Formula	Case	Functional	Remark	Result
second transition state in the aqueous cleavage of the Si-O bond of Si(OSiH3)(OH)2-OH (a cluster model of SiO2) by F⁻ with NH4⁺	3 further explicit waters, etchant at 1 mol/L, its parts already together, associative path; at this point: 2 H transfers	B3LYP-D4/C-PCM	-	silicon–oxygen separation along the bond to the leaving group 1.785 Å; absolute value of the imaginary frequency 1034 1/cm
solvated second intermediate (INT2) in H3O⁺-assisted HF cleavage of the Si-N bond of cluster Si(NH2)3-N(CH3)SiH3 (SiCN model) in aqueous solution	3 further explicit waters, etchant at 1 mol/L, its parts already together, associative path; at this point: adduct	B3LYP-D4/C-PCM	-	d(Si–O) of the new bond 1.662 Å; angle subtended at the central atom by the added group and the leaving group 116 °
the first intermediate in the aqueous cleavage of the Si-O bond of SiF3-OSiH3 (a cluster model of SiO2) by F⁻	2 further explicit waters, etchant at 1 mol/L, associative path; at this point: adduct	B3LYP-D4/C-PCM	-	silicon–oxygen separation along the bond to the leaving group 1.659 Å
second intermediate in the aqueous cleavage of the Si-O bond of Si(OH)3-OSi(CH3)3 (a cluster model of a silylated oxide or low-k film) by HF with H3O⁺	3 further explicit waters, etchant at 1 mol/L, its parts already together, associative path; at this point: adduct	B3LYP-D4/C-PCM	-	silicon–oxygen separation along the bond to the leaving group 1.828 Å; d(Si–F) of the new bond 1.694 Å; angle subtended at the central atom by the added group and the leaving group 175 °
third transition state in the aqueous cleavage of the Si-O bond of SiF3-OTi(OH)3 (a cluster model of a silicate of Ti) by H3PO4	3 further explicit waters, etchant at 1 mol/L, associative path; at this point: Si-O breaks	B3LYP-D4/C-PCM	the vibrations don't confirm a saddle	silicon–oxygen separation along the bond to the leaving group 2.549 Å; absolute value of the imaginary frequency 28 1/cm
third transition state in the aqueous cleavage of the Si-O bond of Si(OH)F2-OH by water (helped by H3PO4)	3 further explicit waters, etchant at 1 mol/L, associative path; at this point: H transfer	B3LYP-D4/C-PCM	-	silicon–oxygen separation along the bond to the leaving group 1.702 Å; absolute value of the imaginary frequency 474 1/cm
the first transition state in the aqueous cleavage of the Si-O bond of Si(OH)2-O in the ring Si(OH)2O(SiH2O)2 (a cluster model of strained SiO2) by HF with HCl	3 further explicit waters, etchant at 1 mol/L, its parts already together, associative path; at this point: Si-F forms and H transfer	B3LYP-D4/C-PCM	-	silicon–oxygen separation along the bond to the leaving group 1.646 Å; absolute value of the imaginary frequency 216 1/cm; forming Si–F bond distance 2.136 Å; angle θ between the incipient bond and the bond to the leaving group (LG) 82 °
TS-2 of aqueous HF2⁻ attack, with NH4⁺, cleaving the Si–O bond in Si(OSiH3)(OH)2-OH, a SiO2 cluster model	3 further explicit waters, etchant at 1 mol/L, its parts already together, associative path; at this point: H transfer	B3LYP-D4/C-PCM	the vibrations don't confirm a saddle	silicon–oxygen separation along the bond to the leaving group 1.679 Å; absolute value of the imaginary frequency 17 1/cm
second transition state in the aqueous cleavage of the Si-O bond of SiF3-OSi(OH)3 (a cluster model of SiO2) by acetic acid	3 further explicit waters, etchant at 1 mol/L, associative path; at this point: Si-O forms	B3LYP-D4/C-PCM	-	silicon–oxygen separation along the bond to the leaving group 1.643 Å; absolute value of the imaginary frequency 83 1/cm; forming Si–O bond distance 2.611 Å; angle θ between the incipient bond and the bond to the leaving group (LG) 77 °
first intermediate in the aqueous cleavage of the Si-O bond of Si(OH)3-OH by H3PO4	6 further explicit waters, etchant at 1 mol/L, associative path; at this point: adduct	B3LYP-D4/C-PCM	-	silicon–oxygen separation along the bond to the leaving group 1.691 Å
transition state 3 of HF/H3O⁺ attack on the Si-O bond of the SiO2 model cluster Si(OH)3-OSi(OSiH3)3 in water	3 further explicit waters, etchant at 1 mol/L, its parts already together, associative path; at this point: Si-O breaks	B3LYP-D4/C-PCM	-	silicon–oxygen separation along the bond to the leaving group 2.271 Å; absolute value of the imaginary frequency 133 1/cm
the third transition state in the aqueous cleavage of the Si-O bond of Si(OH)2F-OSiH3 (a cluster model of SiO2) by H3PO4	no further explicit waters, etchant at 1 mol/L, associative path; at this point: Si-O breaks	B3LYP-D4/C-PCM	-	silicon–oxygen separation along the bond to the leaving group 2.163 Å; absolute value of the imaginary frequency 73 1/cm
first transition state in the aqueous cleavage of the Si-O bond of Si(OH)2-O in the ring Si(OH)2O(SiH2O) (a cluster model of strained SiO2) by HF with H3PO4	3 further explicit waters, etchant at 1 mol/L, its parts already together, associative path; at this point: Si-F forms and H transfer	B3LYP-D4/C-PCM	-	silicon–oxygen separation along the bond to the leaving group 1.710 Å; absolute value of the imaginary frequency 184 1/cm; forming Si–F bond distance 2.237 Å; angle θ between the incipient bond and the bond to the leaving group (LG) 82 °
second intermediate in the aqueous cleavage of the Si-O bond of Si(OH)F2-OH by H3PO4 with H3O⁺	3 further explicit waters, etchant at 1 mol/L, its parts already together, associative path; at this point: adduct	B3LYP-D4/C-PCM	-	silicon–oxygen separation along the bond to the leaving group 1.864 Å
third intermediate in the aqueous cleavage of the Si-O bond of Si(OH)3-OHf(OH)3 (a cluster model of a silicate of Hf) by H3PO4	3 further explicit waters, etchant at 1 mol/L, associative path; at this point: adduct	B3LYP-D4/C-PCM	-	silicon–oxygen separation along the bond to the leaving group 1.825 Å
reactant complex of the gas-phase reaction Hf(CH3O)(MeCp)2(CH3) + cyclo[OSiH2OSiH2OSiH2] → Hf(OSiH2OSiH2OSiH2OCH3)(MeCp)2(CH3)	singlet; second reactant: a molecular model of a siloxane ring of three Si; surface modeled: silica	ωB97X-D3(BJ)	-	Si-O bond distance (bond that forms during the reaction) 1.87 Å; Mayer bond order of the Si–O bond formed in the reaction 0.56
gas-phase reaction Si(OCH3)3(CH2CH2CH3) + cyclo[NHSiH2NHSiH2] → Si(OCH3)2(CH2CH2CH3)(NHSiH2NHSiH2OCH3)	second reactant: a molecular model of a silazane ring of two Si; surface modeled: silicon nitride	ωB97X-D3(BJ)	-	bond length r(Si–O) (reactant 1, reacting bond) 1.64 Å; Mayer bond order of the reacting Si-O bond in the first reactant 1.21; net charge on the Si atom in reactant 1 by Hirshfeld partitioning 0.51 e
Ta(CH3O)5 + SiH2Cl2 → Ta(CH3O)4Cl + SiH2ClOCH3 TS (ligand exchange, gas phase)	step 2 of 2 on the singlet surface	ωB97X-D3(BJ)	-	Si-O bond distance (bond that forms during the reaction) 1.81 Å; Mayer bond order of the Si–O bond formed in the reaction 0.68
first transition state in the aqueous cleavage of the Si-O bond of SiF3-OGa(OH)2(H2O) (a cluster model of a silicate of Ga) by OH⁻	3 further explicit waters, etchant at 1 mol/L, associative path; at this point: Si-O forms	B3LYP-D4/C-PCM	-	silicon–oxygen separation along the bond to the leaving group 1.573 Å; absolute value of the imaginary frequency 68 1/cm; forming Si–O bond distance 2.450 Å; angle θ between the incipient bond and the bond to the leaving group (LG) 85 °
first saddle point on the reaction path for Si–O bond rupture by H3PO4 in water-solvated Si(OH)2F-OSi(OH)3 (cluster model for SiO2)	4 further explicit waters, etchant at 1 mol/L, associative path; at this point: Si-O forms and H transfer	B3LYP-D4/C-PCM	-	silicon–oxygen separation along the bond to the leaving group 1.625 Å; absolute value of the imaginary frequency 136 1/cm; forming Si–O bond distance 2.244 Å; angle θ between the incipient bond and the bond to the leaving group (LG) 83 °
first transition state in the aqueous cleavage of the Si-O bond of Si(OH)F2-OH by HF with HCl	3 further explicit waters, etchant at 1 mol/L, its parts already together, associative path; at this point: Si-F forms and H transfer	B3LYP-D4/C-PCM	-	silicon–oxygen separation along the bond to the leaving group 1.640 Å; absolute value of the imaginary frequency 224 1/cm; forming Si–F bond distance 2.273 Å; angle θ between the incipient bond and the bond to the leaving group (LG) 81 °
the second transition state in the aqueous cleavage of the Si-O bond of Si(OH)3-OGe(OH)3 (a cluster model of SiGe's oxide) by F⁻ with NH4⁺	3 further explicit waters, etchant at 1 mol/L, its parts already together, associative path; at this point: Si-O breaks	B3LYP-D4/C-PCM	-	silicon–oxygen separation along the bond to the leaving group 2.346 Å; absolute value of the imaginary frequency 89 1/cm
the first transition state in the aqueous cleavage of the Si-O bond of Si(CH3)(OH)2-OH (a cluster model of a low-k organosilicate) by water (helped by H3PO4)	3 further explicit waters, etchant at 1 mol/L, associative path; at this point: Si-O forms and 2 H transfers	B3LYP-D4/C-PCM	-	silicon–oxygen separation along the bond to the leaving group 1.782 Å; absolute value of the imaginary frequency 337 1/cm; forming Si–O bond distance 2.247 Å; angle θ between the incipient bond and the bond to the leaving group (LG) 175 °
fourth transition state in the aqueous cleavage of the Si-O bond of SiF3-OAl(OH)3⁻ (a cluster model of a silicate of Al) by HF	3 further explicit waters, etchant at 1 mol/L, associative path; at this point: H transfer	B3LYP-D4/C-PCM	-	silicon–oxygen separation along the bond to the leaving group 1.868 Å; absolute value of the imaginary frequency 467 1/cm
second intermediate (Int2) in aqueous F⁻ cleavage of the Si-O bond in the Si(OSiH3)F2-OSiH3 SiO2 cluster model	1 further explicit water, etchant at 1 mol/L, associative path; at this point: adduct	B3LYP-D4/C-PCM	-	silicon–oxygen separation along the bond to the leaving group 1.720 Å
first transition state in the aqueous cleavage of the Si-O bond of Si(OH)2F-OH by OH⁻	3 further explicit waters, etchant at 1 mol/L, associative path; at this point: Si-O forms	B3LYP-D4/C-PCM	-	silicon–oxygen separation along the bond to the leaving group 1.620 Å; absolute value of the imaginary frequency 148 1/cm; forming Si–O bond distance 2.596 Å; angle θ between the incipient bond and the bond to the leaving group (LG) 87 °